First-principles data

Q: What does PBE give for Ca2TlPb (space group Fm-3m)?
A: The calculated density is 6.72 g/cc, the signed distance to the hull of all other phases (positive above) is -8 meV atom⁻¹, the energy of cohesion is 2.69 eV/atom and the Fermi-level density of states is 0.61 per eV per atom.

Q: What does r2SCAN give for KTcO3 (space group Pm-3m)?
A: The calculated density is 5.23 g/cc, the energy of cohesion is 4.93 eV/atom and the Fermi-level density of states is 0.283 per eV per atom.

Task: estimate the r2SCAN result for K2Cr2O7 (space group Cm).
Answer: calculated density 2.55 g/cc, signed distance to the hull of all other phases (positive above) 37 meV atom⁻¹ and energy of cohesion 4.59 eV/atom
In the lab, K2Cr2O7 (P-1) shows a density of 2.7 g/cm³ (293 to 298 K) and a cohesive energy of 4777.4 kJ/mol, or 4.5013 eV per atom (enthalpy of atomisation at 298 K).

Q: What does r2SCAN give for LaPd3H4 (space group Pm-3m)?
A: The calculated density is 8.58 g/cc, the signed distance to the hull of all other phases (positive above) is 316 meV atom⁻¹ and the Fermi-level density of states is 0.23 per eV per atom.

Q: What does r2SCAN give for SmNbO4 (space group P2_1/c)?
A: The calculated density is 6.57 g/cc and the signed distance to the hull of all other phases (positive above) is 48 meV atom⁻¹.

Q: What does r2SCAN give for Er2Ge2O7 (space group C2/m)?
A: The calculated density is 6.47 g/cc and the signed distance to the hull of all other phases (positive above) is 38 meV atom⁻¹.
Measurements on Er2Ge2O7 (P41212) find a density of 6.99 g/cm³ (directly measured density).

Q: What does r2SCAN give for defect chalcopyrite ZnGa2S4?
A: The calculated density is 3.77 g/cc, the signed distance to the hull of all other phases (positive above) is -30 meV atom⁻¹ and the energy of cohesion is 3.60 eV/atom.
As measured, ZnGa2S4 (I-4) has a density of 3.8 g/cm³ (defect chalcopyrite, structure assignment uncertain).

Q: What does r2SCAN give for AgCdVO4 (space group P-42_1m)?
A: The calculated density is 4.68 g/cc, the signed distance to the hull of all other phases (positive above) is 96 meV atom⁻¹ and the energy of cohesion is 4.52 eV/atom.

Task: estimate the r2SCAN result for SrPdHg2 (space group Cmcm).
Answer: calculated density 10.30 g/cc, signed distance to the hull of all other phases (positive above) -30 meV atom⁻¹, energy of cohesion 2.27 eV/atom and Fermi-level density of states 0.47 per eV per atom

Task: estimate the r2SCAN result for La2MgSi2Te2 (space group P-3m1).
Answer: calculated density 5.49 g/cc, signed distance to the hull of all other phases (positive above) 10 meV atom⁻¹, energy of cohesion 4.51 eV/atom and Fermi-level density of states 0.25 per eV per atom

Q: What does r2SCAN give for YbCd2 (space group P6_3/mmc)?
A: The calculated density is 9.12 g/cc, the signed distance to the hull of all other phases (positive above) is 5 meV atom⁻¹, the energy of cohesion is 1.75 eV/atom and the Fermi-level density of states is 0.72 per eV per atom.

Task: estimate the r²SCAN+rVV10 result for YBr3 (space group P6_3/mmc).
Answer: calculated density 3.63 g/cc, signed distance to the hull of all other phases (positive above) 98 meV atom⁻¹ and energy of cohesion 4.23 eV/atom
Measurements on YBr3 (FeCl3 type, R-3) find a density of 3.95 g/cm³. Measurements on YBr3 (R-3) find a cohesive energy of 4.12 eV per atom (heats of formation).

Task: estimate the r2SCAN result for LaN2 (space group C2/c).
Answer: calculated density 6.31 g/cc, signed distance to the hull of all other phases (positive above) -29 meV atom⁻¹, energy of cohesion 5.55 eV/atom and Fermi-level density of states 0.50 per eV per atom

Task: estimate the r²SCAN+rVV10 result for LaAgSiS4 (space group Ama2).
Answer: calculated density 4.30 g/cc, signed distance to the hull of all other phases (positive above) -2 meV atom⁻¹ and energy of cohesion 4.82 eV/atom

Q: What does r2SCAN give for LiPbF3 (space group R-3c)?
A: The calculated density is 7.59 g/cc and the energy of cohesion is 4.19 eV/atom.

Task: estimate the r2SCAN result for Li2MgSiS4 (space group I-42m).
Answer: calculated density 2.02 g/cc, signed distance to the hull of all other phases (positive above) 14 meV atom⁻¹ and energy of cohesion 4.00 eV/atom

Task: estimate the r²SCAN+rVV10 result for Tl3TaTeS3 (space group R3m).
Answer: calculated density 6.96 g/cc and energy of cohesion 4.07 eV/atom

Task: estimate the r²SCAN+rVV10 result for ZrSnTe (space group P4/nmm).
Answer: calculated density 7.71 g/cc, signed distance to the hull of all other phases (positive above) -51 meV atom⁻¹, energy of cohesion 4.81 eV/atom and Fermi-level density of states 0.22 per eV per atom
As measured, ZrSnTe (P4/nmm) has a density of 7.826 g/cm³ (tetragonal, calculated from X-ray cell).

Q: What does r2SCAN give for RaAuH2 (space group Cmcm)?
A: The calculated density is 9.16 g/cc, the signed distance to the hull of all other phases (positive above) is 101 meV atom⁻¹, the energy of cohesion is 2.77 eV/atom and the Fermi-level density of states is 0.10 per eV per atom.

Q: What does r²SCAN+D4 give for HI3O8 (space group P2_1/c)?
A: The calculated density is 5.20 g/cc and the signed distance to the hull of all other phases (positive above) is -5 meV atom⁻¹.

Q: What does r²SCAN+rVV10 give for CsLiTlVO4 (space group Cmc21)?
A: The calculated density is 5.41 g/cc, the signed distance to the hull of all other phases (positive above) is 29 meV atom⁻¹ and the energy of cohesion is 4.85 eV/atom.

Q: What does r²SCAN+rVV10 give for NiCr2Se2S2 (space group C2/m)?
A: The calculated density is 5.30 g/cc, the signed distance to the hull of all other phases (positive above) is 18 meV atom⁻¹ and the energy of cohesion is 4.21 eV/atom.

Q: What does r2SCAN give for ThHfO4 (space group P2_1/c)?
A: The calculated density is 9.61 g/cc and the energy of cohesion is 7.89 eV/atom.

Task: estimate the r2SCAN result for KTaOCl3 (space group P2/m).
Answer: calculated density 3.71 g/cc and energy of cohesion 4.74 eV/atom

Q: What does r²SCAN+rVV10 give for KSrIr (space group P-3m1)?
A: The calculated density is 4.03 g/cc, the signed distance to the hull of all other phases (positive above) is 42 meV atom⁻¹, the energy of cohesion is 3.64 eV/atom and the Fermi-level density of states is 0.70 per eV per atom.

Task: estimate the r2SCAN result for CsSnSb (space group P6_3mc).
Answer: calculated density 4.94 g/cc, signed distance to the hull of all other phases (positive above) -2 meV atom⁻¹ and energy of cohesion 2.61 eV/atom

Q: What does r²SCAN+rVV10 give for Tl2HfSnSe4 (space group C2/c)?
A: The calculated density is 7.74 g/cc, the signed distance to the hull of all other phases (positive above) is -4 meV atom⁻¹ and the energy of cohesion is 4.10 eV/atom.

Q: What does r2SCAN give for Ho3MgC (space group Pm-3m)?
A: The calculated density is 7.33 g/cc and the Fermi-level density of states is 0.38 per eV per atom.

Q: What does r2SCAN give for Li4NCl (space group R-3m)?
A: The calculated density is 1.71 g/cc and the signed distance to the hull of all other phases (positive above) is -8 meV atom⁻¹.

Q: What does r²SCAN+rVV10 give for Na3MoO3F3 (space group R3)?
A: The calculated density is 3.48 g/cc and the energy of cohesion is 4.72 eV/atom.

Q: What does r2SCAN give for LaCoIn5 (space group P4/mmm)?
A: The calculated density is 7.81 g/cc, the signed distance to the hull of all other phases (positive above) is 15 meV atom⁻¹ and the energy of cohesion is 3.28 eV/atom.

Task: estimate the r2SCAN result for Li2Pd2Al (space group R-3m).
Answer: calculated density 6.08 g/cc, signed distance to the hull of all other phases (positive above) 35 meV atom⁻¹, energy of cohesion 3.60 eV/atom and Fermi-level density of states 0.33 per eV per atom